First-principles data

YBiO2S in P3m1 was studied in r2SCAN (remark: signs depend on the cell's orientation), where its Pockels coefficient (r13) equals -8.26 pm/V, its Pockels coefficient (r51) equals -6.22 pm/V, its Pockels coefficient (r22) equals -2.36 pm/V and its Pockels coefficient (r33) equals -2.18 pm/V.
SnS in Cmc21 was studied in r2SCAN and r2SCAN+rVV10 (remark: signs depend on the cell's orientation), where its Pockels coefficient (r33) equals -14.0 pm/V, its Pockels coefficient (r13) equals -11.5 pm/V, its Pockels coefficient (r51) equals -9.79 pm/V, its Pockels coefficient (r23) equals 8.33 pm/V and its Pockels coefficient (r42) equals 3.93 pm/V.
Sr2MgGe2O7 melilite was studied in r2SCAN (remark: signs depend on the cell's orientation), where its Pockels coefficient (r41) equals 0.34 pm/V and its Pockels coefficient (r63) equals -0.15 pm/V.
Within r2SCAN and r2SCAN+rVV10, AgGaP2S6 in C2 (remark: signs depend on the cell's orientation) is found to have a Pockels coefficient (r22) of 0.72 pm/V, a Pockels coefficient (r61) of -0.44 pm/V, a Pockels coefficient (r12) of -0.39 pm/V, a Pockels coefficient (r32) of 0.31 pm/V, a Pockels coefficient (r41) of 0.24 pm/V and a Pockels coefficient (r52) of -0.14 pm/V.
Within r2SCAN and r2SCAN+rVV10, MgCdSeS in P3m1 (remark: signs depend on the cell's orientation) is found to have a Pockels coefficient (r22) of 1.60 pm/V, a Pockels coefficient (r33) of 1.12 pm/V, a Pockels coefficient (r13) of -0.56 pm/V and a Pockels coefficient (r51) of -0.43 pm/V.
Within r2SCAN and r2SCAN+rVV10, WO2F2 in Pmc21 (remark: signs depend on the cell's orientation) is found to have a Pockels coefficient (r33) of 24.9 pm/V, a Pockels coefficient (r13) of 2.47 pm/V, a Pockels coefficient (r23) of 0.82 pm/V, a Pockels coefficient (r42) of 0.73 pm/V and a Pockels coefficient (r51) of 0.51 pm/V.
ZnSiAsP in Cc was studied in r2SCAN (remark: signs depend on the cell's orientation), where its Pockels coefficient (r53) equals 0.17 pm/V, its Pockels coefficient (r31) equals 0.15 pm/V, its Pockels coefficient (r62) equals 0.15 pm/V and its Pockels coefficient (r33) equals -0.02 pm/V.
Cu4TiS4 in I-42m was studied in r2SCAN (remark: signs depend on the cell's orientation), where its Pockels coefficient (r41) equals -4.65 pm/V and its Pockels coefficient (r63) equals -4.64 pm/V.